Computed values

Calculations on an O atom (bonded to 2 In, 1 Ga and 1 Zn; 3.96 Å from the defect) at an O vacancy (charge +2; the missing O was bonded to 2 In and 1 Ga; nearest metals Ga at 2.1 Å, In at 2.4 Å, In at 2.8 Å, Ga at 3.5 Å and In at 3.8 Å) in amorphous InGaZnO4 (cooled at 270 K/ps) with r2SCAN meta-GGA (remark: not checked against measurements; a learned potential made the glass; includes a lasting rearrangement of the glass; without the cell's charged background, about 0.2 eV higher per unit of positive charge; with the core hole its sign may differ) yield an initial-state O 1s binding-energy shift (relative to its element's mean in the defect-free film) of 0.58 eV and an initial-state O 1s binding-energy shift (relative to the same atom without the defect) of 0.34 eV.